Calculated properties

r2SCAN gives an In atom (neighbours O at 2.08, 2.19, 2.21, 2.22, 2.30 and 2.33 Å; nearest metal Ga at 2.96 Å; 6.39 Å from the defect) at an O vacancy holding one H (charge 0; as H on metal; the missing O was bonded to 1 In and 3 Zn; nearest metals Zn at 1.7 Å, Zn at 1.9 Å, Zn at 2.6 Å, In at 2.7 Å and Ga at 3.2 Å) in amorphous InGaZnO4 (remark: not checked against measurements; a learned potential made the glass; this method's Ga and In couplings were 30 to 70% too small in two measured radicals; the isotropic part lacks core polarization; this form is never the stable one in HSE06) a ¹¹⁵In isotropic hyperfine coupling constant of 28.8 MHz, a smallest-magnitude principal value of the ¹¹⁵In hyperfine tensor of 28.3 MHz, an intermediate-magnitude principal value of the ¹¹⁵In hyperfine tensor of 28.3 MHz and a largest-magnitude principal value of the ¹¹⁵In hyperfine tensor of 29.7 MHz.